DFT results

AgMnF5 in Immm by PBE+U => net magnetization 0.43 μ_B/atom